Simulation summary

formula, case, method, new P-C bond length in the product [Å], new H-C bond length in the product [Å]
otherwise H-covered diamond(110), "reaction PH3(g) → PH2* + H* (dissociative adsorption) at two bonded surface atoms (bare C and bare C), 1.07 nm² cell", r2SCAN+rVV10, 1.94, 1.09